PBEsol run on Fe4NiGa2 (space group R-3m), -1.5% biaxial strain in the (0001) plane finished: unit-cell edge length a = 3.946 Å, lattice parameter c = 17.71 Å, volumetric mass density = 8.793 g/cc, mean nearest-neighbour distance = 2.411 Å, minimum distance from Fe to its nearest neighbors = 2.380 Å, d_max from Fe to its first coordination shell = 2.880 Å
r²SCAN run on HfNb2Pd15Si3 (space group Cmmm) finished: unit-cell edge length a = 5.590 Å, unit cell dimension b = 16.81 Å, lattice parameter c = 6.871 Å, volumetric mass density = 10.52 g/cc, mean nearest-neighbour distance = 2.546 Å, minimum distance from Si to its nearest neighbors = 2.447 Å